Crystal & Symmetry & Method & Average Bader charge of Sr [e] & Average Bader charge of Pt [e] & Average Bader charge of Au [e] & Average Bader charge of N [e] \\
\hline
monoclinic Au$_{2}$PtSr$_{8}$N & P2/m & DFT-r2SCAN & 1.10 & -2.47 & -2.14 & -2.08 \\